Simulation summary

rev-vdW-DF2 run on *Al(C2H5)3F + *RhF5 → *Al(C2H5)2F + *Rh(C2H5)F5 on the mixed Al/Rh-terminated RhAl(110) surface (remark: this method missed its lab check; a bond is so stretched that an adsorbate may be little more than its pieces; the barrier may be far too high, as the path may not begin at the reactant's lowest pose; the path may not begin at the reactant's pose; only an estimate, as no saddle converged; a reactant or product has no intact minimum) finished: activation barrier from the separately adsorbed reactants = 2.05 eV
r²SCAN run on amorphous In-Ga oxide (In:Ga = 2:1), O atom (neighbours Ga at 1.91 Å (which has 4 O), In at 2.15 Å (4 O), In at 2.23 Å (6 O), In at 2.30 Å (5 O); 2.61 Å from the defect) at an O vacancy holding one H (charge -1; as H on metal; the missing O was bonded to 3 In and 1 Ga; nearest metals In at 1.7 Å, Ga at 2.2 Å, In at 2.2 Å, Ga at 2.5 Å and Ga at 3.5 Å) (remark: such values missed their lab check; a learned potential made the glass; metals trap two of the electrons, and in HSE06 such forms are almost never as stable as charge +1; the sign means little, as η is near 1) finished: quadrupole coupling C_Q of ¹⁷O = 1.75 MHz, field-gradient asymmetry η = 0.98